* interface of Si1−xGex (x = 0.53125) with Si1−xGex (x = 0.21875), pseudomorphic on Si0.75Ge0.25(001): HSE06 with spin–orbit coupling conduction band offset of Si0.78125Ge0.21875 with respect to Si0.46875Ge0.53125 -0.166 eV, valence band offset of Si0.46875Ge0.53125 with respect to Si0.78125Ge0.21875 0.311 eV, calculated energy gap of Si0.46875Ge0.53125 0.879 eV, calculated energy gap of Si0.78125Ge0.21875 1.02 eV
* interface of GaAs1−xSbx (x = 0.5) with AlAs, pseudomorphic on In0.375Al0.625As(001): HSE06 with spin–orbit coupling conduction band offset of AlAs with respect to GaAs0.5Sb0.5 0.0229 eV, valence band offset of GaAs0.5Sb0.5 with respect to AlAs 0.928 eV, calculated energy gap of GaAs0.5Sb0.5 0.788 eV, calculated energy gap of AlAs 1.74 eV
* interface of In0.1875Ga0.8125As0.6875Sb0.3125 with In0.25Al0.75As0.75Sb0.25, pseudomorphic on InP(001): HSE06 with spin–orbit coupling conduction band offset of In0.25Al0.75As0.75Sb0.25 with respect to In0.1875Ga0.8125As0.6875Sb0.3125 0.635 eV, valence band offset of In0.1875Ga0.8125As0.6875Sb0.3125 with respect to In0.25Al0.75As0.75Sb0.25 0.385 eV, calculated energy gap of In0.1875Ga0.8125As0.6875Sb0.3125 0.569 eV, calculated energy gap of In0.25Al0.75As0.75Sb0.25 1.59 eV
* In0.625Ga0.375As/In0.4375Al0.5Ga0.0625As on InP(001): HSE06 with spin–orbit coupling conduction band offset of In0.4375Al0.5Ga0.0625As with respect to In0.625Ga0.375As 0.581 eV, valence band offset of In0.625Ga0.375As with respect to In0.4375Al0.5Ga0.0625As 0.279 eV, calculated energy gap of In0.625Ga0.375As 0.536 eV, calculated energy gap of In0.4375Al0.5Ga0.0625As 1.40 eV
* In0.4375Ga0.5625As/AlAs0.625Sb0.375 on In0.82Al0.18As(001): HSE06 with spin–orbit coupling conduction band offset of AlAs0.625Sb0.375 with respect to In0.4375Ga0.5625As 0.840 eV, valence band offset of In0.4375Ga0.5625As with respect to AlAs0.625Sb0.375 0.169 eV, calculated energy gap of In0.4375Ga0.5625As 0.358 eV, calculated energy gap of AlAs0.625Sb0.375 1.37 eV
* interface of ZnxCd1−xSe (x = 0.0625) with CdxMg1−xSe (x = 0.3125), pseudomorphic on MgSe0.6875Te0.3125(001): HSE06 with spin–orbit coupling conduction band offset of Cd0.3125Mg0.6875Se with respect to Zn0.0625Cd0.9375Se 0.762 eV, valence band offset of Zn0.0625Cd0.9375Se with respect to Cd0.3125Mg0.6875Se 0.445 eV, calculated energy gap of Zn0.0625Cd0.9375Se 1.41 eV, calculated energy gap of Cd0.3125Mg0.6875Se 2.62 eV
* interface of InxGa1−xAs (x = 0.625) with GaAs1−xSbx (x = 0.4375), pseudomorphic on InP(001): HSE06 with spin–orbit coupling conduction band offset of GaAs0.5625Sb0.4375 with respect to In0.625Ga0.375As 0.472 eV, valence band offset of In0.625Ga0.375As with respect to GaAs0.5625Sb0.4375 -0.317 eV, calculated energy gap of In0.625Ga0.375As 0.536 eV, calculated energy gap of GaAs0.5625Sb0.4375 0.690 eV
* In0.25Ga0.75As/In0.3125Al0.6875P on In0.25Ga0.75As(001): HSE06 with spin–orbit coupling conduction band offset of In0.3125Al0.6875P with respect to In0.25Ga0.75As 0.333 eV, valence band offset of In0.25Ga0.75As with respect to In0.3125Al0.6875P 0.663 eV, calculated energy gap of In0.25Ga0.75As 0.883 eV, calculated energy gap of In0.3125Al0.6875P 1.88 eV
* KTaO3/CaSnO3 on GdScO3(001): a dielectric-dependent hybrid with spin–orbit coupling (remark: this method failed a lab check: barrier for electrons) conduction band offset of CaSnO3 with respect to KTaO3 0.567 eV
* interface of In0.375Ga0.625As0.8125Sb0.1875 with Al0.5Ga0.5As0.5625Sb0.4375, pseudomorphic on InP(001): HSE06 with spin–orbit coupling conduction band offset of Al0.5Ga0.5As0.5625Sb0.4375 with respect to In0.375Ga0.625As0.8125Sb0.1875 0.796 eV, valence band offset of In0.375Ga0.625As0.8125Sb0.1875 with respect to Al0.5Ga0.5As0.5625Sb0.4375 0.0668 eV, calculated energy gap of In0.375Ga0.625As0.8125Sb0.1875 0.505 eV, calculated energy gap of Al0.5Ga0.5As0.5625Sb0.4375 1.37 eV
* interface of BiAlO3 with NaSbO3, pseudomorphic on LaAlO3(001): a dielectric-dependent hybrid with spin–orbit coupling (remark: this method failed a lab check: barrier for electrons) conduction band offset of NaSbO3 with respect to BiAlO3 -0.689 eV
* interface of PbTiO3 with CaSnO3, pseudomorphic on NdScO3(001): a dielectric-dependent hybrid with spin–orbit coupling (remark: this method failed a lab check: barrier for electrons) conduction band offset of CaSnO3 with respect to PbTiO3 0.494 eV